Calculated properties

Hf2BN (space group Cmcm), dilute H solute by DFT (r2SCAN) => heat of solution of hydrogen on the nitrogen sublattice -0.59 eV, heat of solution of hydrogen on the nitrogen sublattice at the solubility limit 0.32 eV, misfit volume of substitutional hydrogen on the nitrogen sublattice 0.3 Å3
InHf3N2 (indium hafnium nitride) (space group P6_3/mmc), dilute-limit H incorporation by DFT (r2SCAN) => heat of solution of hydrogen on the nitrogen sublattice -0.08 eV, heat of solution of hydrogen on the nitrogen sublattice at the solubility limit 0.72 eV, misfit volume of substitutional hydrogen on the nitrogen sublattice 1.8 Å3